{"compound": "ZrZnCuIn", "space_group": "F-43m", "method": "AM05", "DOS within ~0.2 eV of E_F [states/eV per atom]": 0.371, "average Fermi velocity [10⁵ m/s]": 4.469}
{"compound": "PtAgCu", "space_group": "P3m1", "method": "GGA-PBEsol", "DOS within ~0.2 eV of E_F [states/eV per atom]": 0.352, "average Fermi velocity [10⁵ m/s]": 8.554, "VRH shear modulus G [GPa]": 64.96, "Hill Young's modulus E_H [GPa]": 174.6, "c11 [GPa]": 315.8, "c12 [GPa]": 137.6}
{"compound": "TaFe2In", "space_group": "Fm-3m", "method": "LDA", "DOS within ~0.2 eV of E_F [states/eV per atom]": 0.303, "average Fermi velocity [10⁵ m/s]": 1.968}
{"compound": "TiRuGa", "space_group": "P-62m", "method": "HISS", "DOS within ~0.2 eV of E_F [states/eV per atom]": 0.183}
{"compound": "CoGaGe", "space_group": "F-43m", "method": "HSE", "DOS within ~0.2 eV of E_F [states/eV per atom]": 0.420, "average Fermi velocity [10⁵ m/s]": 9.186}
{"compound": "Zr3RhZn3Ge2", "space_group": "P-62m", "method": "GGA-PBEsol", "DOS within ~0.2 eV of E_F [states/eV per atom]": 0.341, "VRH shear modulus G [GPa]": 75.70, "Hill Young's modulus E_H [GPa]": 192.1, "c11 [GPa]": 219.1, "c12 [GPa]": 76.90, "c13 [GPa]": 111.8}
{"compound": "Hf2ZrN", "space_group": "Cmmm", "method": "r2SCAN+rVV10", "DOS within ~0.2 eV of E_F [states/eV per atom]": 0.418, "average Fermi velocity [10⁵ m/s]": 4.292}
{"compound": "RhPt2Sn", "space_group": "P4/mmm", "system": "[110] axis strained by +2.4%, remaining dimensions unchanged", "method": "WC", "DOS within ~0.2 eV of E_F [states/eV per atom]": 0.662, "average Fermi velocity [10⁵ m/s]": 2.853}
{"compound": "Ti5Nb", "space_group": "Cmmm", "method": "HSE", "DOS within ~0.2 eV of E_F [states/eV per atom]": 0.870}
{"compound": "SrCu4Ag", "space_group": "F-43m", "system": "using the SrPd4Ag cell parameters", "method": "r²SCAN", "DOS within ~0.2 eV of E_F [states/eV per atom]": 0.487, "direction-averaged Drude plasma frequency [eV]": 4.736, "mean ρ_0 × λ over crystal directions [10⁻¹⁶ Ω m²]": 14.44}
{"compound": "ScZrP2", "space_group": "R-3m", "method": "r2SCAN+SOC", "DOS within ~0.2 eV of E_F [states/eV per atom]": 0.369, "average Fermi velocity [10⁵ m/s]": 6.530}
{"compound": "CoRh2Ni", "space_group": "I-4m2", "system": "using the CoRh2Pt cell parameters", "method": "SCAN", "DOS within ~0.2 eV of E_F [states/eV per atom]": 0.894, "average Fermi velocity [10⁵ m/s]": 2.683, "spin polarisation of the electronic states near the Fermi level [%]": -41.44, "largest local magnetic moment (spin contribution) [μB]": 2.246}
{"compound": "ordered Hf0.5Zr0.5SiAs", "space_group": "P4mm", "system": "using the HfZrGe2As2 cell parameters", "method": "vdW-DF-cx", "remark": "doubtful", "DOS within ~0.2 eV of E_F [states/eV per atom]": 0.362}
{"compound": "Hf4FeNi", "space_group": "P4/mmm", "system": "using the Ti4FeNi cell parameters", "method": "LDA", "DOS within ~0.2 eV of E_F [states/eV per atom]": 0.845}
{"compound": "Pt2Fe7", "space_group": "P-31m", "method": "HSEsol", "DOS within ~0.2 eV of E_F [states/eV per atom]": 0.320, "spin polarisation of the electronic states near the Fermi level [%]": -29.07, "largest local magnetic moment (spin contribution) [μB]": 3.228}
{"compound": "NbNi4Ga", "space_group": "C2/m", "system": "under biaxial strain of +1% in the (010) plane", "method": "r²SCAN", "DOS within ~0.2 eV of E_F [states/eV per atom]": 0.692, "strain-induced change in total energy [meV atom⁻¹]": 1.184, "mean in-plane stress (negative in compression) [GPa]": 1.368}
{"compound": "NbVB8", "space_group": "C2/m", "system": "3 GPa", "method": "LDA+SOC", "DOS within ~0.2 eV of E_F [states/eV per atom]": 0.319}
{"compound": "full-Heusler MnFe2Si", "method": "WC", "DOS within ~0.2 eV of E_F [states/eV per atom]": 0.996, "average Fermi velocity [10⁵ m/s]": 1.339, "spin polarisation of the electronic states near the Fermi level [%]": 98.05, "largest local magnetic moment (spin contribution) [μB]": 2.324}
{"compound": "SrHgCu2As2", "space_group": "P-3m1", "method": "r²SCAN", "DOS within ~0.2 eV of E_F [states/eV per atom]": 0.261}
{"compound": "BiAuOSe", "space_group": "Cmme", "system": "using the YAuOSe cell parameters", "method": "rMS-RPBEl", "DOS within ~0.2 eV of E_F [states/eV per atom]": 0.029}
{"compound": "MgScPdIn", "space_group": "F-43m", "method": "LDA", "DOS within ~0.2 eV of E_F [states/eV per atom]": 0.506, "average Fermi velocity [10⁵ m/s]": 5.885}
{"compound": "Sc2IrCo", "space_group": "Fm-3m", "method": "PBEsol+SOC", "DOS within ~0.2 eV of E_F [states/eV per atom]": 0.352, "largest local magnetic moment (spin contribution) [μB]": 0.500, "largest magnitude of the atomic orbital moment μ_L [μB]": 0.015}
{"compound": "In4GaP4Bi", "space_group": "Imm2", "method": "optB86b-vdW", "DOS within ~0.2 eV of E_F [states/eV per atom]": 0.086}
{"compound": "Ta2NbV3C3", "space_group": "P3m1", "method": "WC", "remark": "doubtful: the average over energy may be far from the value at the Fermi level itself, and can even change the other way", "DOS within ~0.2 eV of E_F [states/eV per atom]": 0.417}